Computed values

With r²SCAN+rVV10, we obtain for Cr (110) in contact with Ti-terminated Ti2SnC (0001) (211 MAX type) a work of separation of 4.67 J/m², a work of adhesion (at most twice the metal's surface energy) of 4.67 J/m², a contact angle of 60.7 degrees and a spacing of 2.40 Å.
With r²SCAN+rVV10, we obtain for cubic AlSb (111)B grown on hexagonal MoS2 (0001) a work of separation of 0.442 J/m², a shortest distance across of 2.37 Å and an interface dipole of -0.0258 eV.
With r²SCAN+rVV10, we obtain for alpha-RbN3 [I4/mcm] a density of 2.95 g/cm³, an energy above competing phases of -36 meV/atom and a cohesive energy of 4.04 eV/atom. As measured, it has a density of 2.79 g/cm³.
With r²SCAN+rVV10, we obtain for tetragonal Pd4Se (001) grown on α-Bi2Ti4O11 (100) a shortest distance across of 2.10 Å and an interface dipole of 0.570 eV.
With r²SCAN, we obtain for LuMo on amorphous Al2O3 (remark: a learned potential made the glass) a work function of the parted electrode of 3.08 eV and a unrelaxed work of separation of 3.10 J/m².
Calculations on P63mc CdBr2(0001) on Fd-3m Si(110), fit 3 with r²SCAN+rVV10 yield a work of separation of 0.192 J/m², a shortest distance across of 3.69 Å and an interface dipole of -0.221 eV.
Calculations on orthorhombic GeS (100) grown on monoclinic ScAl3N4 (010) [wurtzite (11-20)], lattice match 2 with r²SCAN+rVV10 yield a work of separation of 1.21 J/m², a shortest distance across of 1.96 Å and an interface dipole of 1.28 eV.
Calculations on trigonal Ho2O2Se (01-11) grown on rhombohedral Bi2Te3 (0001), lattice match 2 with r²SCAN+rVV10 yield a work of separation of 0.326 J/m², a shortest distance across of 3.14 Å and an interface dipole of 0.0674 eV.
With r²SCAN, we obtain for the AuNi/a-HfO2 interface (remark: a learned potential made the glass; this method failed a lab check: effective work function on HfO₂) an effective work function of 4.61 eV.
Calculations on NiAl (110) in contact with ZrO2 (101) (tetragonal zirconia structure) with r²SCAN+rVV10 yield a spacing of 1.66 Å.
With r²SCAN+rVV10, we obtain for fcc Cu (111) grown on trigonal SrMg2Sb2 (0001), lattice match 2 (remark: this method failed a lab check: work of separation) a work of separation of 1.43 J/m².
With GGA-PBEsol, we obtain for MnNi12Sb3 [P4/mmm] (remark: the magnetic order is undecided) a largest atomic moment of 3.19 μB, a magnetisation of 0.00 T, a size of the spin polarisation at Fermi level of 0.00 % and a lead of parallel spins over the best other order of -1 meV per magnetic atom.
With r²SCAN+rVV10, we obtain for P-4m2 Si3Ge(112) [diamond structure (110)] on P63mc AlN(11-20) a work of separation of 2.18 J/m², a shortest distance across of 1.79 Å and an interface dipole of 1.51 eV.
With r²SCAN+rVV10, we obtain for hexagonal Dy (10-10) grown on cubic GaAs (100) a shortest distance across of 2.78 Å.
With r²SCAN+rVV10, we obtain for Ru(0001) on Ta2C(01−11) (anti-CdI2 structure) a work of separation of 4.96 J/m², a work of adhesion (at most twice the metal's surface energy) of 4.96 J/m², a contact angle of 58.0 degrees and a spacing of 2.09 Å.
With r²SCAN+rVV10 with HSE06 band edges, we obtain for P21/m HfS3(001) on R-3 CaMgC2O6(21-34) a valence offset (film less substrate) of 1.41 eV and a conduction offset (film less substrate) of -3.85 eV.
With r²SCAN+rVV10, we obtain for orthorhombic ScGe (001) grown on fcc Au (111) a work of separation of 2.20 J/m², a shortest distance across of 2.60 Å and a contact potential of -1.66 eV.
Calculations on a sillenite Bi12SiO20 (110)/half-Heusler NdPdBi (110) stack with r²SCAN+rVV10 with HSE06 band edges (remark: 4f levels left out) yield a valence offset (film less substrate) of -2.84 eV and a conduction offset (film less substrate) of 0.316 eV.
With r²SCAN+rVV10, we obtain for monoclinic Li3TaO4 (001) grown on orthorhombic La4O4Se3 (100) a work of separation of 0.706 J/m², a shortest distance across of 2.00 Å and an interface dipole of 0.271 eV.
With r²SCAN+rVV10, we obtain for NaTl-type LiGa (111) grown on orthorhombic Hf3AlN (001) a work of separation of 1.98 J/m², a shortest distance across of 1.84 Å and a contact potential of -0.590 eV.
With HSE06 + spin-orbit coupling, we obtain for CdS0.8125Se0.1875/Hg0.4375Zn0.5625S0.75Se0.25 on Zn0.125Mg0.875Se(001) an electron barrier from the first layer into the second of -0.176 eV, a hole barrier from the first layer into the second of -0.449 eV, a theoretical first layer's gap of 1.91 eV and a theoretical second layer's gap of 1.28 eV.
With r²SCAN+rVV10, we obtain for hexagonal Zr3Al3C5 (0001) grown on cubic CrN (100) a shortest distance across of 1.93 Å and an interface dipole of -0.759 eV.
With r²SCAN+rVV10, we obtain for hexagonal MoTe2 (0001) grown on orthorhombic FeP2 (010) a work of separation of 0.350 J/m², a shortest distance across of 3.28 Å and an interface dipole of -0.528 eV.
Calculations on the InAsP (68.75% P)/In0.75Al0.25As0.5P0.5 heterojunction on In0.75Al0.25As(001) with HSE06 + spin-orbit coupling yield an electron barrier from the first layer into the second of 0.239 eV, a hole barrier from the first layer into the second of 0.0114 eV, a theoretical first layer's gap of 0.960 eV and a theoretical second layer's gap of 1.21 eV.
Calculations on tetragonal AlInP2 (100) [zincblende (110)] grown on monoclinic Cu2GeSe3 (010) with r²SCAN+rVV10 yield a work of separation of 1.73 J/m², a shortest distance across of 2.22 Å and an interface dipole of -0.259 eV.
With r²SCAN+rVV10, we obtain for cubic InAs (110) grown on cubic PbSe (110), lattice match 3 a work of separation of 0.537 J/m², a shortest distance across of 2.43 Å and an interface dipole of 0.541 eV.
With r²SCAN+rVV10 with HSE06 band edges, we obtain for the single-layer GaSe/Zr (0001) interface (remark: the sheet didn't stay whole; this method failed a lab check: a barrier's change between two contacts, against spectra) an electron barrier of 1.68 eV and a hole barrier of 1.31 eV.
Calculations on the single-layer PbI2/AuIn2 (111) interface with r²SCAN+rVV10 yield a unrelaxed work of separation of 0.294 J/m², a spacing of 2.90 Å, a work function of the contact of 4.23 eV and a change of vacuum level on adding the sheet of -0.117 eV.
Calculations on cubic MgTe2 (110) grown on rhombohedral InSe (0001) with r²SCAN+rVV10 yield a work of separation of 0.207 J/m², a shortest distance across of 3.15 Å and an interface dipole of 0.108 eV.
With r²SCAN+rVV10 with HSE06 band edges, we obtain for orthorhombic ZrGeTe4 (010) with a tetragonal YSi2 (001) overlayer (remark: this method failed a lab check: a barrier's change between two metals on one substrate) an electron barrier of 0.574 eV and a hole barrier of 0.0646 eV.
With r²SCAN, we obtain for LaRh2As2 [P4/nmm] a density of 8.81 g/cm³, an energy above competing phases of -10 meV/atom, a cohesive energy of 5.18 eV/atom and a states at Fermi level of 0.52 per eV per atom.
Calculations on I41/amd Sn(110) on Fm-3m Ag(100), fit 3 with r²SCAN+rVV10 yield a work of separation of 1.58 J/m², a shortest distance across of 2.68 Å and a contact potential of 0.251 eV.